Simulation summary

With DFT-r2SCAN, we obtain for Mg₄HfIn₅ (P4/mmm) a plasma energy of 5.87 eV, a Fermi-surface rms average of v_F of 8.25 ×10⁵ m/s, a ρ_0λ product of 12.8 ×10⁻¹⁶ Ω m², a minimum plasma energy ħω_p of 4.65 eV, a largest intraband plasma frequency of 6.40 eV and a ρ × λ (best axis) of 11.2 ×10⁻¹⁶ Ω m².